Cs3Al2GaBi3H3 in R3, rhombohedral by GGA-PBEsol -> volume per atom 29.2 Å^3/atom
LaLuO3 in P3m1, (11-20) surface, 3.7 Å film by r²SCAN -> E_vac − E_CBM 1.32 eV